Task: estimate the r2SCAN+rVV10//rev-vdW-DF2 result for the reaction cyclo[CH2CHCHCHCHCH]* → C6H6* + H* on Mo/Si-terminated tetragonal MoSi2(110) (remark: not checked against measurements).
Answer: reaction energy (each species adsorbed separately) 0.22 eV

Q: What does RPBE ΔSCF on r2SCAN+rVV10 geometries give for a C atom (bonded to 3 C and Ru) of intact adsorbed (2,4-dimethylpentadienyl)(ethylcyclopentadienyl)ruthenium on clean W(110) surface (adsorbate coverage of 0.88 per nm²) (remark: its lab check passed, but had no case like this; partly dissociated, with a bond stretched by over 18%; a charge-transfer final state, so the main line may lie higher)?
A: The core-level C 1s binding energy (from the Fermi level, calibrated to one measured line) is 284.79 eV.